First-principles data

Within LAK on r2SCAN geometries, an In atom (neighbours O at 2.03, 2.07, 2.11 and 2.17 Å; nearest metal Ga at 3.24 Å; 4.17 Å from the defect) at an O vacancy (charge +1; the missing O was bonded to 1 In, 2 Ga and 1 Zn; nearest metals In at 2.0 Å, Ga at 2.0 Å, Zn at 2.5 Å, Ga at 2.5 Å and Ga at 3.5 Å) in amorphous oxide with a metal composition of In:Ga:Zn = 3:2:1 (remark: a learned potential made the glass; this form is never the stable one in HSE06) is found to have a net s spin on the atom (in its PAW sphere) of -0.002 electrons, a net p spin on the atom (in its PAW sphere) of -0.003 electrons and a net d spin on the atom (in its PAW sphere) of -0.001 electrons.
Within rev-vdW-DF2, HCOOH on TiN(111) covered by a full layer of O at the positions the next N atoms would take (coverage 1.08 per nm², intact) (remark: not checked against measurements; an idealized termination; at best metastable, as a reacted form is lower in r2SCAN+rVV10; a bond of the surface opens) is found to have an adsorption energy (negative if bound) of -0.58 eV.
The etch step (*Ge)2(*SiH)GeF + HF(g) + H2O(g) → (*Ge)2GeF2 + *SiH2 + H2O(g) (HF breaking the Ge-Si dimer bond, with H2O as the proton's relay) on Si0.5Ge0.5(100) 2×1 with a single H bonded to each dimer atom (1.22 nm² cell) was studied in transition-state theory on r2SCAN+rVV10 (remark: this method missed its lab check on barriers; one random arrangement of the alloy), where its log10 of the rate constant of crossing the barrier in s⁻¹ (from the adsorbed state, 25 °C) equals -11.7, its log10 of the rate constant of crossing the barrier in s⁻¹ (from the adsorbed state, 250 °C) equals -1.7 and its log10 of the rate constant of crossing the barrier in s⁻¹ (from the adsorbed state, 600 °C) equals 3.7.
a Si dangling bond backed by two Si and one O near the SiO2/Si0.75Ge0.25(001) interface, with the Si0.75Ge0.25 strained to Si (0.7 Å into the Si0.75Ge0.25 from interface 2, total charge 0, reaction: Si-H + H′2 → Si-H′ + HH′) was studied in DFT (r2SCAN) (remark: one path at one site in one model; the products have a lower arrangement; the same calculation in HSE06 missed its lab check), where its energy of the final state relative to the neutral passivated site alone and H2 in the gas equals 0.87 eV.
Within DFT (r2SCAN), an O atom (bonded to 1 In and 2 Zn; 3.47 Å from the defect) at an O vacancy holding one H (charge +1; as H on metal; the missing O was bonded to 1 In, 1 Ga and 2 Zn; nearest metals Ga at 1.9 Å, Zn at 2.4 Å, Zn at 2.5 Å, In at 2.8 Å and Ga at 3.3 Å) in amorphous InGaZnO4 (cooled at 270 K/ps) (remark: such values missed their lab check; a learned potential made the glass) is found to have a quadrupole coupling C_Q of ¹⁷O of 4.95 MHz and a field-gradient asymmetry η of 0.48.
a Si•(Si₂Ge) dangling bond near the HfO2/SiO2/Si0.75Ge0.25(001) interface with the Si0.75Ge0.25 held to the Si in-plane lattice (0.4 Å into the Si0.75Ge0.25 from interface 1, the upper (001) face of Si0.75Ge0.25 against SiO2, total charge +1, reaction: Si-H + H in a bond of the channel → bare Si + H2) was studied in HSE06 + transition-state theory with a kT/h prefactor (remark: one path at one site in one model; the reactants have a lower arrangement; this method missed its lab check), where its log10 of the zero-point-corrected forward rate per second (at 125 °C) equals 3.1 and its log10 of the zero-point-corrected forward rate per second (at 400 °C) equals 7.4.
The reaction Ru(acac)2(CO)2 → Ru(acac)2(CO)* + CO (Ru(acac)2(CO)2 = bis(acetylacetonato)dicarbonylruthenium) at a full inhibitor layer of acetic acid (bound by AcOH + OH* → C2H3O2* + H2O; 3.4 per nm²), less one molecule per cell, on amorphous SiO2 with 4.1 OH/nm² (1.45 nm² cell) was studied in rev-vdW-DF2//r2SCAN+rVV10 (remark: not checked against measurements; one patch of a glass that a learned potential made; the slab has a lower form), where its transition-state energy (relative to the separated reactants) equals 1.35 eV, its activation barrier (from the adsorbed state) equals 2.26 eV, its shift of the transition-state energy by the inhibitor (inhibited less uninhibited surface, each at its best site) equals 0.44 eV, its reaction energy (from the separated reactants to the adsorbed products) equals 0.75 eV and its reaction energy (from the separated reactants to the separated products) equals 0.97 eV.
La-doped m-Hf0.5Zr0.5O2 (P21/c), 18.8 cat% La, with 4.69% compensating O vacancies (stress-free, one quasi-random Hf13Zr13La6O61 cell) was studied in HSE06 on r2SCAN+rVV10 geometries (remark: not checked against measurements), where its calculated band gap (counting any defect levels) equals 5.19 eV.
Within transition-state theory on optB88-vdW//r2SCAN+rVV10, trichloro(cyclopentadienyl)hafnium adsorbed on a full inhibitor layer of bis(dimethylamino)dimethylsilane (bound by SiMe2(NMe2)2 + H* → SiC4H12N* + C2H7N; 1.7 per nm²) on amorphous HfO2 with 6.7 OH per nm² (1.19 nm² cell) (remark: not checked against measurements; one patch of a glass that a learned potential made; with estimated vibrations) is found to have a log10 of the rate constant of molecular desorption in s⁻¹ (150 °C) of 10.4, a log10 of the rate constant of molecular desorption in s⁻¹ (250 °C) of 11.8 and a log10 of the rate constant of molecular desorption in s⁻¹ (350 °C) of 12.7.
An O atom (neighbours Zn at 1.96 Å (which has 4 O), Ga at 1.98 Å (6 O), In at 2.19 Å (5 O), Zn at 2.28 Å (5 O)) in amorphous oxide with a metal composition of In:Ga:Zn = 1:3:2 (defect-free, quenched sample 1, 1 eV broadening, energy scale calibrated to ZnO's measured peak) was studied in r2SCAN with half a core hole (remark: not checked against measurements; a learned potential made the glass), where its peak cross-section of the O K-edge absorption (1st of 3 peaks) equals 1.28 Mb, its peak cross-section of the O K-edge absorption (2nd of 3 peaks) equals 0.95 Mb and its peak cross-section of the O K-edge absorption (3rd of 3 peaks) equals 0.89 Mb.
Within optB88-vdW//rev-vdW-DF2, the dissociation of Ta(N(CH3)2)* into Ta* and N(CH3)2* on Al-terminated Al3Ta(110) (remark: the same calculation in rev-vdW-DF2 missed its lab check; no saddle was found on the path) is found to have an energy of the proposed path's top above the adsorbed reactant of 0.54 eV.
Within ωB97M-V//ωB97X-D3(BJ), gaseous CHF2CF2CH2F (name: 1,1,2,2,3-pentafluoropropane) (remark: unsure, as CCSD(T) disagrees) is found to have a vertical ionization energy of 12.34 eV.
Within B3LYP-D4/C-PCM, the first transition state in the aqueous cleavage of the Si-N bond of Si(NH2)2(OH)-NH2 (a cluster model of silicon nitride) by HF with H3O⁺ (3 further explicit waters, etchant at 1 mol/L, its parts already together, associative path; at this point: Si-F forms) is found to have a Si-N distance (bond to the leaving group) of 1.816 Å, a magnitude of the imaginary frequency of 92 cm-1, a Si-F distance (forming bond) of 2.831 Å and an angle between the forming bond and the bond to the leaving group of 64 degrees.
Mg_Ga point defect in suspended monolayer GaSe was studied in hybrid DFT (HSE06) (remark: such sites, shapes and spins missed their lab check), where its net spin moment (charge +1) equals 0.0 μB, its distance from the Mg atom to its nearest neighbour, Se (charge +1) equals 2.46 Å, its Bader charge of the Mg atom (charge +1) equals 1.60 e, its net spin moment (charge 0) equals 1 μB, its distance from the Mg atom to its nearest neighbour, Se (charge 0) equals 2.51 Å and its Bader charge of the Mg atom (charge 0) equals 1.57 e.
CrO2Cl2 bound to hydroxylated α-Al2O3(0001), areal density of bridging OH 15.3/nm² (coverage 0.73 per nm², intact) was studied in rev-vdW-DF2//r2SCAN+rVV10 (remark: not checked against measurements; the gap nearly closes, so it's sensitive to the cell and method), where its adsorption energy (negative if bound) equals -0.47 eV.
Within ωB97M-V//ωB97X-D3(BJ), the reactant complex of the gas-phase protolysis Pt(acac)2 + CH3OH → Pt(CH3O)(acac) + Hacac (singlet; Hacac: acetylacetone (enol), acac: acetylacetonate) (remark: not checked against measurements) is found to have an enthalpy at 298 K relative to the separated reactants of -29.5 kJ/mol.
Sb on Se's site in 2H-WSe2 [P63/mmc] was studied in hybrid DFT (HSE06) (remark: may be too deep; not checked against measurements), where its transition level above valence band (0/-1) equals 0.14 eV and its transition level below conduction band (0/-1) equals 1.38 eV.
gaseous SnF2(NH2) (name: amidodifluorotin) was studied in ωB97M-V//ωB97X-D3(BJ), where its change in the anion's energy on relaxing from the neutral's geometry equals -0.62 eV.
the gas-phase reaction PtI4 → PtI3 + I was studied in a collision-limit estimate on ωB97M-V//PBE0-D3(BJ) (remark: not checked against measurements; spin-contaminated; the program warned about an electronic state; a species has a lower, rearranged form), where its log10 of an upper bound on the high-pressure rate constant in s⁻¹ (200 °C) equals 3.2, its log10 of an upper bound on the high-pressure rate constant in s⁻¹ (300 °C) equals 5.6 and its log10 of an upper bound on the high-pressure rate constant in s⁻¹ (400 °C) equals 7.3.
gaseous GaH(NMe2)2 (name: bis(dimethylamido)hydridogallium) was studied in r2SCAN-D4//ωB97X-D3(BJ) (remark: this method's mean absolute error is over its lab check's limit), where its vertical ionization energy equals 7.14 eV.
the gas-phase dissociative electron attachment e⁻ + GaH2(OEt) → GaH(OEt)⁻ + H was studied in PBE0-D3(BJ)//ωB97X-D3(BJ) (remark: not checked against measurements), where its thermochemical threshold energy at 0 K equals 1.75 eV.
The reaction BH3(g) → BH2* + H* (dissociative adsorption; BH2 goes to the C atom and H to the Si atom) at an atom of a step's edge and a top atom bonded to it (bare Si and bare C) on stepped 4H-SiC(000-1) surface with bilayer steps, H-terminated except at the reaction site (2.62 nm² cell) was studied in transition-state theory on rev-vdW-DF2//r2SCAN+rVV10 (remark: r2SCAN+rVV10 missed its lab check on barriers), where its log10 of the rate constant of crossing the barrier in s⁻¹ (from the adsorbed state, 1100 °C) equals 12.2, its log10 of the rate constant of crossing the barrier in s⁻¹ (from the adsorbed state, 1350 °C) equals 12.3 and its log10 of the rate constant of crossing the barrier in s⁻¹ (from the adsorbed state, 1600 °C) equals 12.3.
The reaction GaCl2* + F* + SiCl4(g) → GaCl3* + SiFCl3(g) at a top Ga atom (originally bonded to 3 N and 3 F) on GaN(0001), with three F for every four top Ga atoms (1.40 nm² cell) was studied in ωB97M-V//r2SCAN+rVV10 (remark: not checked against measurements; a state may be metastable; the polar slab has an unscreened field), where its reaction energy of the ligand's uptake equals -0.88 eV.
Within RPBE, interstitial Si in ZrSi [Cmcm] (remark: the same calculation in r2SCAN missed its lab check on diffusion in compounds; a lower path may exist) is found to have a migration barrier (along b) of 2.49 eV and an activation energy of diffusion, formation plus migration (along b, stoichiometric crystal at 300 °C) of 6.84 eV.
Within LDA on r2SCAN+rVV10 geometries, an Si_Hf + V_O complex at the (010)-plane 180° domain wall in Pca2₁ orthorhombic Hf0.5Zr0.5O2 (with the tetragonal pattern kept and the polar layers in register, cations ordered in planes that alternate along c, charge 0, defect at (0, 0, 0) and (0.25, -0.25, 0.25) of the non-polar parent's cell, 3-fold O site, one defect per 53 Å² of wall, wall moving with oxygen staying in its cation tetrahedron) (remark: not checked against measurements) is found to have a barrier for the same area of wall without the defect of 0.080 eV.
Within r2SCAN-D4//ωB97X-D3(BJ), the gas-phase dissociation nPrOH → C2H5 + CH2OH (parent molecule: 1-propanol) (remark: not checked against measurements) is found to have a bond dissociation energy at 0 K of 3.23 eV.
C atoms randomly occupying interstitial sites in titanium [P63/mmc, No. 194] (12.0 per 100 lattice sites) was studied in r2SCAN on PBEsol geometries, where its density of states at the Fermi level equals 0.77 states/(eV atom).
Within B2GP-PLYP-D3(BJ)//ωB97X-D3(BJ), the gas-phase dissociation SnMe2(OH)2 → SnMe2(OH) + OH (remark: not checked against measurements) is found to have a bond dissociation energy at 0 K of 4.04 eV.
Within PBEsol on r2SCAN geometries, Na on Ti's site in TiAlN2 [I41/amd] (an ordered alloy) (remark: not checked against measurements) is found to have a solution energy (against bulk Na and bulk Ti) of 3.15 eV.
Within r2SCAN+rVV10, HBr/(2×2)-O/Ru(0001) with a quarter monolayer of hcp-site O (coverage 0.99 per nm², intact) (remark: at best metastable, as a reacted form is lower in r2SCAN+rVV10) is found to have a deformation energy of the surface of 0.04 eV, a deformation energy of the adsorbate of 0.02 eV, an interaction energy of the deformed adsorbate and surface of -0.90 eV, a nonlocal dispersion term of the adsorption energy of -0.26 eV, a zero-point energy change on adsorption of 0.04 eV and a highest harmonic wavenumber of the adsorbate of 2251 cm-1.
Within DD-PBE0, amorphous In-Zn-O (In:Zn = 1:1) containing one interstitial O2 molecule (mean over sites beside voids) (remark: a learned potential made the glass; not checked against measurements, and a related check on crystals missed) is found to have a transition level below conduction band (0/-2) of 0.75 eV and a transition level below conduction band (-1/-2) of 0.57 eV.
Within optB88-vdW//rev-vdW-DF2, the reaction cyclo[CHCHCHCHCHCHCHCH]* → CHCHCHCHCHCHCHCH* on Cu(111) (remark: not checked against measurements) is found to have a reaction energy (each species adsorbed separately) of 1.22 eV.